Simulation summary

a hydrogen-like model (on r2SCAN+rVV10's band mass) predicts that a Si antisite on the Bi site in Bi4SiSe7 in P-3m1, trigonal (remark: a hydrogen-like estimate) has a DD-RSH-CAM donor transition level below the conduction band minimum of 0.00 eV and a min(ET − EV, EC − ET) for the deepest defect level in DD-RSH-CAM of 0.00 eV.

r2SCAN+rVV10 gives a (011) slab of Hg3Rb2Se4 in Ibam, orthorhombic a surface energy σ of 0.31 J/m2.

r²SCAN gives Ag7Al in P4/mmm a volume per atom of 17.0 Å3/atom.

r²SCAN gives a (001) slab of Rh3B in Cmcm, orthorhombic a work function φ of 4.28 eV.

r²SCAN gives the (20-23) surface of Cu2AgSn in P63/mmc a surface energy σ of 0.99 J/m2.

r²SCAN gives SnPd5Se2 in I4/mmm, tetragonal a density of 8.97 g/cm^3, a ΔE vs. competing phases of 29 meV atom⁻¹, a cohesive energy Ec of 4.02 eV/atom and a DOS at the Fermi level of 0.40 per eV per atom.

rev-vdW-DF2 gives GaPdBa2 in R3m, rhombohedral a barrier height for layer gliding of 0.94 meV Å⁻² and an interlayer slip barrier (harder-to-shear interface if there are two) of 0.94 meV Å⁻².

r2SCAN+rVV10 gives In2BiSe in I41/amd a total magnetic moment per atom of 0.00 μ_B/atom.

r2SCAN+rVV10 gives the (10-10) surface of Y2CSe in P63/mmc an ionisation energy of 4.22 eV.

the study of adsorption in HSE06+D4 (starting from r2SCAN's structures) gives the (001) surface of YTi2Ir2 in I4/mmm (remark: on one of two sides that nearly tie) a H adsorption energy (HSE06+D4) of -0.73 eV.

G₀W₀@r2SCAN (with r2SCAN's spin-orbit coupling added) predicts that InYTe3 in Cmc21, orthorhombic has a computed direct bandgap Eg,dir (G0W0 with SOC) of 1.50 eV and a computed energy of the minimum direct gap above Eg in G₀W₀ with SO coupling of 0.00 eV.

r²SCAN gives Mn2Nb9Ge8 in Pnma, orthorhombic a bulk modulus K of 159 GPa.